First-principles data

We ran RPBE on SnHfW₂S₈ (C2/m) (remark: doubtful: it includes the strain energy of another functional's geometry) and found that its ΔH_mix relative to WSnS₄ (Imma) and WHfS₄ (Imma) is -10.57 meV/atom.